formula; space group; method; bulk modulus K [GPa]
hexagonal Ti4CoAlN2; P-6m2; PET-OMat-S (machine-learned potential); 164